DFT results

- Hf4N (Cmmm, no. 65): HSE06 hybrid DFT (remark: doubtful: it includes the strain energy of another functional's geometry) ΔH_f -0.78 eV atom⁻¹